DFT results

1. ordered W0.5Mo0.5O3 (Amm2): DFT-r2SCAN ΔHf -2.18 eV per atom
2. orthorhombic barium indium oxide: DFT-r2SCAN ΔHf -2.32 eV per atom
3. CuZnGaTe3 (Cm): DFT-HSE06 ΔHf -0.48 eV per atom
4. TiMoC2 (R-3m): r2SCAN+rVV10 ΔHf -0.55 eV per atom
5. La3Au3Sb4 (I-43d): DFT-r2SCAN ΔHf -1.09 eV per atom
6. Sb2TeS2 (R-3m): optB86b-vdW ΔHf -0.16 eV per atom
7. HgZn2Se2S (Cmc2_1): r2SCAN+rVV10 ΔHf -0.64 eV per atom
8. Bi7InTi16O44 (P1): r2SCANh ΔHf -2.77 eV per atom
9. CrB-type YSi (Cmcm): DFT-r2SCAN ΔHf -0.90 eV per atom [measured: formation enthalpy = -135 kJ/mol (298 K)]
10. KAgZrS3 (P21/m): r2SCAN+rVV10 ΔHf -1.38 eV per atom
11. Ba6Ag5 (Immm): DFT-r2SCAN ΔHf -0.20 eV per atom
12. Ba3Au3Zn (Imm2): DFT-r2SCAN ΔHf -0.69 eV per atom